Simulation summary

A Zn atom (bonded to 4 O; 3.66 Å from the defect) at an O vacancy holding one H (charge +1; as H on metal; the missing O was bonded to 1 In, 1 Ga and 1 Zn; nearest metals Zn at 1.9 Å, In at 2.2 Å, Zn at 2.7 Å, Ga at 2.9 Å and In at 3.2 Å) in amorphous InGaZnO4 of low density (5.24 g/cm³) was studied in LAK on r²SCAN geometries (remark: such values missed their lab check; a learned potential made the glass), where its quadrupole coupling C_Q of ⁶⁷Zn equals -26.4 MHz.